Calculated properties

Within r²SCAN, LiAgAl (P3m1) is found to have a formation energy of -0.22 eV atom⁻¹.
Within r2SCAN+rVV10, PrRbSe4 (P4/nbm, tetragonal) is found to have a formation energy of -1.38 eV atom⁻¹.
Within r2SCAN+rVV10, La6GeSb2Te3 (C2/m) is found to have a formation energy of -1.66 eV atom⁻¹.
Within r2SCAN+rVV10, F4O2Zn2 (C2/m, monoclinic) is found to have a formation energy of -1.91 eV atom⁻¹.
Br8Ga2InNa (P-3, trigonal) was studied in r2SCAN+rVV10, where its formation energy equals -1.06 eV atom⁻¹.
La4PtZn3 (P4/mmm, tetragonal) was studied in r²SCAN, where its formation energy equals -0.54 eV atom⁻¹.
VFeNiIr (Pmmm) was studied in r²SCAN, where its formation energy equals -0.34 eV atom⁻¹.
La2O2Te (lanthanum oxytelluride) (P63/mmc, hexagonal) was studied in r²SCAN, where its formation energy equals -3.19 eV atom⁻¹.